At the r²SCAN level, triclinic Ba9Nb2O(CN2)N8 (space group P-1, triclinic) shows a shear modulus of 26 GPa and a Young's modulus of 68 GPa.
At the a fit to the RPA's screening (on r²SCAN's bands) level, orthorhombic lead gallium oxide (PbGa2O4) (space group Ama2, orthorhombic) shows an inverse range of the screening of 1.30 Å⁻¹.